{"formula": "interstitial carbon near the 4H-SiC(11-20)/SiO2 interface", "case": "0.9 Å into the 4H-SiC from interface 1, bonded to 1 C + 2 Si at charge +2, bonded to 1 C + 3 Si at charge -2", "xc": "HSE06", "remark": "one site in one model; one charge is only metastable; a lower state of another sort isn't counted; the defect moves or rebonds away from this site; not converged with the cell's size; this method missed its lab check", "transition level above valence band of 4H-SiC (0/-2) [eV]": 3.63, "transition level below conduction band of 4H-SiC (0/-2) [eV]": -0.49, "transition level above valence band of amorphous SiO2 (0/-2) [eV]": 6.03, "transition level below conduction band of amorphous SiO2 (0/-2) [eV]": 1.44}